Calculated properties

1. LiNaO₆Ta₂ in R32, uniaxial strain ∥ [11̄00]: +4.5%: HSE06@PBE theoretical VBM–CBM gap 4.6 eV
2. high-temperature hexagonal Cl₃CsCu: PBE near-Fermi-level density of states (DOS, window half-width ≈ 0.2 eV) 0.819 states/eV per atom, spin polarization P close to the Fermi level -98.55 %, highest spin magnetic moment among all atomic sites 0.539 μB; vs experimental value: Cl3CsCu (phase not stated): ordered moment = 0.58 μB (for Cu, 4.2 K, neutron diffraction)